| Formula | Case | Functional | Mean length of its Ti-N bonds to the surface (before the kick) [Å] | Ti-O bond length within the group (before the kick) [Å] | Group Bader charge q_Bader before recoil [e] | Initial Bader charge of the Ti recoil atom [e] | Average Bader charge on the bonded N neighbours prior to recoil [e] |
|---|---|---|---|---|---|---|---|
| (100)-oriented TiN with 2.8 × 10¹⁴ oxygen atoms/cm² added to its bare surface | recoil ejection of TiO from the surface, kick along the outward normal to the group TiO as a whole, which has 5 Ti-N bonds to the surface and whose Ti lies 1.65 Å below the highest atom, 0.71 nm² cell at 0 K | r²SCAN | 2.29 | 1.65 | 1.02 | 1.93 | -1.69 |